Simulation summary

At the PBEsol ΔSCF on r²SCAN geometries level, Zr substituting for Hf next to interstitial H in baddeleyite-type HfO₂ (charge +1, atom: Hf with 7 O at 2.07 to 2.18 Å and 1 H at 2.35 Å, 2.4 Å from the defect) (remark: such values missed their lab check, which had only other elements; the frozen core may make Hf's shifts 10 to 20% too large) shows a core-level Hf 4f binding-energy shift (relative to the perfect crystal) of 0.34 eV.

According to HSE06 ΔSCF on r²SCAN geometries, interstitial H in zircon-type HfSiO₄ (charge -1, atom: Hf with 8 O at 2.11 to 2.28 Å, 4.1 Å from the defect) (remark: such values missed their lab check, which had only other elements; the frozen core may make Hf's shifts 10 to 20% too large) has a core-level Hf 4f binding-energy shift (relative to the perfect crystal) of -0.56 eV.